formula	functional	remark	κAF at 600 K [W/(m·K)]
amorphous (In2O3)0.739(MgO)0.261	r2SCAN+rVV10	a learned potential made the glass; this method failed its lab check; its conductivities tend to be low	0.867